Computed values

We ran HSE06 on r2SCAN+rVV10 geometries on Zn-Hf co-doped wurtzite AlN with 16.7% Zn and 16.7% Hf on the cation sites (film orientation (0001), -1% biaxial strain, single quasi-random Al32Zn8Hf8N48 supercell, lowest unconstrained path located for switching 48 formula units) (remark: not checked against measurements) and found that its ferroelectric switching barrier is 73.9 meV per formula unit.
We ran r2SCAN+rVV10 on anatase TiO2:Ga,V (1 Ga and 1 V at Ti sites, 16-formula-unit cell) (relaxed to zero stress, lowest-energy configuration sampled, SG P1, axes as in ideal anatase, a ≤ b) (remark: this method missed its lab check; the cell is polar, so this may be a frozen ferroelectric's response) and found that its polar soft-mode frequency ωSM along a is 258 cm-1, its soft phonon frequency for polarization along b is 264 cm-1, its soft TO mode frequency for E ∥ c is 333 cm-1, its Δε_soft/ε_ion along a is 0.49, its soft-mode share of the b-axis lattice permittivity is 0.39 and its proportion of the ionic dielectric response along c arising from the soft phonon is 0.15.
We ran DFT (r2SCAN) on a Ga atom (bonded to 4 O; to 5 O without the defect; 3.93 Å from the defect) at an O vacancy holding one H (charge -1; as H on metal; the missing O was bonded to 2 In, 1 Ga and 1 Zn; nearest metals In at 1.7 Å, Zn at 2.2 Å, Ga at 2.3 Å, In at 3.1 Å and Ga at 3.4 Å) in amorphous In-Ga-Zn oxide (In:Ga:Zn = 2:3:1) (remark: not checked against measurements; a learned potential made the glass; it may ionize in a larger cell; metals trap two of the electrons, and in HSE06 such forms are almost never as stable as charge +1; without the cell's charged background, about 0.2 eV higher per unit of positive charge; with the core hole its sign may differ) and found that its ΔEB(Ga 1s, initial state) with respect to the pristine-film Ga average is 0.25 eV and its change in the atom's initial-state Ga 1s binding energy on introducing the defect is 0.14 eV.
We ran r2SCAN+rVV10 on HBr on GaN(0001) with a 3/4-monolayer H termination on surface Ga (25% of top Ga uncapped) (adsorbed without dissociation, 0.95/nm²) (remark: the slab has an unscreened polarization field; at best metastable, as a reacted form is lower in r2SCAN+rVV10) and found that its closest-contact distance between adsorbate H and surface H atoms not bonded to each other is 1.76 angstrom and its largest-magnitude change in Br-H bond length on adsorption (signed) is 0.013 angstrom.
We ran harmonic transition-state theory on rev-vdW-DF2 on the reaction Cu(hfac)2* + H* → Cu(hfac)* + Hhfac* on Al/Cu-terminated η2-CuAl(001) (axes b < c < a) (Hhfac: hexafluoroacetylacetone (enol), hfac: hexafluoroacetylacetonate) (remark: this method missed its lab check on barriers) and found that its log10(kf/s⁻¹) at 200 °C, per site at unit coverages is -2.7, its log10(kf/s⁻¹) at 300 °C, per site at unit coverages is 0.2, its log10(kf/s⁻¹) at 400 °C, per site at unit coverages is 2.2 and its log10 of the reverse rate constant in s⁻¹ at 300 °C, per site at unit coverages is -8.1.
When the tetragonal (P42/nmc) phase of Hf0.5Zr0.5O2 doped with Ag on 6.25% of cation sites, with 4.69% of the O sites vacant for charge compensation (unstressed, disorder represented by a single Hf15Zr15Ag2O61 quasirandom cell) is calculated with hybrid DFT (HSE06) (remark: not checked against measurements; the tetragonal cell is distorted, and is tetragonal only on average), the smallest of the three pseudocubic lattice parameters is 5.106 angstrom, the intermediate edge length of the pseudocubic cell is 5.114 angstrom and the longest pseudocubic lattice parameter is 5.169 angstrom.
When a (001)-stacked superlattice of perovskite-structured SrTiO3 and CaTiO3 (1 and 3 cation planes in turn, stress-free, space group Pmc21, pseudocubic axes a ≤ b, single domain at 0 K and fixed strain) is calculated with DFT (PBEsol) (remark: the same calculation in r2SCAN+rVV10 missed its lab check; a very soft mode makes the permittivity uncertain normal to the layers; functionals disagree over twofold along one direction; omits the quantum motion that keeps real SrTiO3 non-polar), the minimum eigenvalue of the total (electronic + ionic) dielectric tensor is 159, the middle principal value of the diagonalised static permittivity tensor is 267 and the largest eigenvalue of the static dielectric tensor is 510.
When the etch step (*N)SiF3 + HF(g) → *NH + SiF4(g) (HF breaking the last Si-N back bond, with a neighbouring group of the surface as the proton's relay; once the site has reacted with 2 HF) on OH/NH-terminated β-Si3N4(0001) (6.0 OH/nm², 6.0 NH/nm²) (simulation box with 1.50 nm² in-plane area) is calculated with rev-vdW-DF2//r2SCAN+rVV10 (remark: r2SCAN+rVV10 missed its lab check on barriers; a lower path may exist; the surface is metastable, as it has a lower form), the activation energy from the adsorbed state is 1.88 eV, the ΔETS vs. isolated reactants is 1.27 eV and the ΔE‡_rev (adsorbed products → TS) is 2.12 eV.